crystal & symmetry & functional & atomic volume [Å³ per atom] \\
\hline
KLi(N3)2 & I222 & r2SCAN & 14.8 \\